Computed values

* zinc blende gallium arsenide in F-43m, substitutional Sb on the Ga site (SbGa), uncharged: r²SCAN (remark: rough, as its electronic state depends on the k-points) shortest Sb–As interatomic distance 2.71 angstrom, Sb–As stretching force constant for the nearest As atom 5.8 eV/Å², interatomic distance r between Sb and its 2nd–4th closest As atoms 2.75 angstrom, radial force constant k<sub>r</sub> between Sb and each of the 2nd to 4th closest neighbouring As atoms 4.2 eV/Å²